Nb6InGa (Pm-3) by DFT-PBEsol => electronic density of states near the Fermi level (within about 0.2 eV) 1.432 states/eV per atom
HfZr2Nb2N5 (R3m), on the lattice of HfTi2Nb2N5 by DFT-r2SCAN => electronic density of states near the Fermi level (within about 0.2 eV) 0.311 states/eV per atom